DFT results

B8O in Pm, No. 6, absolute temperature 300 K; r²SCAN; phonon frequency below which 50% of the heat is carried for a grain size of 100 nm 232 cm^-1; phonon frequency below which 90% of the heat is carried for a grain size of 100 nm 435 cm^-1
Ca2NbWO6 in P21/c, No. 14, absolute temperature 300 K; r2SCAN+U; phonon frequency below which 50% of the heat is carried for a grain size of 100 nm 81 cm^-1; phonon frequency below which 90% of the heat is carried for a grain size of 100 nm 242 cm^-1
La3Al5S12 in Ia-3d, No. 230, absolute temperature 600 K; r²SCAN; phonon frequency below which 50% of the heat is carried for a grain size of 100 nm 42 cm^-1; phonon frequency below which 90% of the heat is carried for a grain size of 100 nm 169 cm^-1
Ca5N2S2 in C2/m, No. 12, absolute temperature 300 K; r²SCAN; phonon frequency below which 50% of the heat is carried for a grain size of 100 nm 88 cm^-1; phonon frequency below which 90% of the heat is carried for a grain size of 100 nm 246 cm^-1
CuGa5Se8 in P-42m, No. 111, absolute temperature 300 K; r²SCAN; phonon frequency below which 50% of the heat is carried for a grain size of 100 nm 49 cm^-1; phonon frequency below which 90% of the heat is carried for a grain size of 100 nm 92 cm^-1
PdZrF6 in P-31c, No. 163, absolute temperature 300 K; r²SCAN; phonon frequency below which 50% of the heat is carried for a grain size of 100 nm 53 cm^-1; phonon frequency below which 90% of the heat is carried for a grain size of 100 nm 133 cm^-1
NiPt(BO3)2 in R-3, No. 148, absolute temperature 300 K; r2SCAN+U; phonon frequency below which 50% of the heat is carried for a grain size of 100 nm 117 cm^-1; phonon frequency below which 90% of the heat is carried for a grain size of 100 nm 271 cm^-1
Ba2CaIn2As4 in C2/m, No. 12, absolute temperature 300 K; r2SCAN+rVV10; phonon frequency below which 50% of the heat is carried for a grain size of 100 nm 43 cm^-1; phonon frequency below which 90% of the heat is carried for a grain size of 100 nm 104 cm^-1
Sr2CuGaO3S in P4/nmm, at 300 K; r²SCAN; phonon frequency below which 50% of the heat is carried for a grain size of 100 nm 109 cm^-1; phonon frequency below which 90% of the heat is carried for a grain size of 100 nm 404 cm^-1
chromium antimonate in Cmmm, No. 65, absolute temperature 300 K; r2SCAN+U; phonon frequency below which 50% of the heat is carried for a grain size of 100 nm 159 cm^-1; phonon frequency below which 90% of the heat is carried for a grain size of 100 nm 325 cm^-1
CuGe2P3 in Cc, No. 9, absolute temperature 600 K; r²SCAN; phonon frequency below which 50% of the heat is carried for a grain size of 100 nm 81 cm^-1; phonon frequency below which 90% of the heat is carried for a grain size of 100 nm 131 cm^-1
Ba2NiUO6 in Fm-3m, No. 225, absolute temperature 300 K; r2SCAN+U; phonon frequency below which 50% of the heat is carried for a grain size of 100 nm 101 cm^-1; phonon frequency below which 90% of the heat is carried for a grain size of 100 nm 309 cm^-1